First-principles data

## Pm3TmS6 (R-3)
r2SCAN+rVV10 results
nearest neighbours (Tm–S): 2.64 Å
nearest neighbours (Pm–S): 2.77 Å

## Ba2MgSb2 (Ibam), Mössbauer hyperfine parameters of 121Sb
r2SCAN+rVV10 results
isomer shift against InSb (Sb): 1.28 mm/s
quadrupole coupling (Sb): 2.13 mm/s
field gradient Vzz (Sb): -4.85 ×10²¹ V/m²
field gradient's asymmetry (Sb): 0.88

## RaAg6F12 (R-3m)
r2SCAN results
electron density of states mass: 5.8 m_e
effective density of conduction states at 300 K: 3.5e+20 per cm³
distance to the next conduction band of its spin: 0.05 eV
hole mass: 1.2 m_e
hole density of states mass: 6.4 m_e
effective density of valence states at 300 K: 4e+20 per cm³

## YMg4Ni2 (P42/mnm)
r2SCAN results
reflectance (450 nm): 67 %
reflectance (550 nm): 67 %
reflectance (633 nm): 60 %
reflectance (650 nm): 61 %

## Ba2Sc2Sb2As (I4/mmm)
r2SCAN+rVV10 results
field gradient Vzz (Ba): -9.30 ×10²¹ V/m²
field gradient's asymmetry (Ba): 0.00
quadrupole coupling size (Ba): 53.1 MHz
highest NQR line (Ba): 26.5 MHz
field gradient Vzz (Sc): -8.08 ×10²¹ V/m²
field gradient's asymmetry (Sc): 0.26

## Sr2AuZn (Amm2)
r2SCAN results
states at Fermi level with spin-orbit coupling: 0.57 per eV per atom

## C6H6N2O2 (P21/c)
HSE06 results
computed band gap: 2.07 eV

## TlZrTaO6 (P42nm)
r2SCAN results
energy of formation: -2.63 eV/atom

## ZrNbB4 (P6/mmm)
r2SCAN results
volume: 9.7 Å³/atom

## MoCo2B4 (Immm)
r2SCAN results
nearest neighbours (B–B): 1.78 Å
nearest neighbours (Co–B): 2.00 Å
nearest neighbours (Mo–B): 2.33 Å

## Pt2AuGe4 (R-3m)
r2SCAN results
interband ε2 (3 eV): 15
interband ε2 (5 eV): 7.1

## Cs2KCdF6 (Fm-3m)
r2SCAN results
magnetisation: 0.058 T
spin polarisation at Fermi level: -100 %